Calculated properties

r2SCAN+SOC gives a zinc substitutional on gallium in GaPd$_{4}$La [Cmmm, #65] (sublattice concentration 1/6) (remark: doubtful: it includes the strain energy of another functional's geometry) a substitution energy E$_{sub}$ of 0.5 eV.
OFR2 predicts that a bismuth substitutional on scandium in ZrSc$_{4}$N$_{4}$ [I4/m, #87] (sublattice concentration 1/16) (remark: doubtful: it includes the strain energy of another functional's geometry) has a substitution energy E$_{sub}$ of 6.4 eV.
r2SCAN+rVV10 predicts that Pd substituting for Rh in YbRh2Si2 [I4/mmm] (1 in 10) has a substitution energy E$_{sub}$ of 0.7 eV.
LDA predicts that Ir substituting for Ge in Ge2N2O [Cm] (1 in 12) (remark: doubtful: it includes the strain energy of another functional's geometry) has a substitution energy E$_{sub}$ of 5.0 eV.
r2SCAN+rVV10 gives an arsenic substitutional on sulfur in Li$_{2}$K$_{2}$SSe [P4mm, #99] (sublattice concentration 1/4) (remark: doubtful: it includes the strain energy of another functional's geometry) a substitution energy E$_{sub}$ of 3.3 eV.
SevenNet-0 (machine-learned potential) gives an antimony substitutional on selenium in Cd$_{3}$MgSe$_{4}$ [P$\bar{4}$3m, #215] (sublattice concentration 1/16) a substitution energy E$_{sub}$ of 1.5 eV.
PBEsol predicts that Sc substituting for Zn in Zn2SiO4 [I-42d] (1 in 8) has a substitution energy E$_{sub}$ of -2.7 eV.
HSE06 predicts that As substituting for S (site 3 of 5) in MgPb2Sn2S5 [R3m] (1 in 15) (remark: doubtful: it includes the strain energy of another functional's geometry) has a substitution energy E$_{sub}$ of 1.7 eV.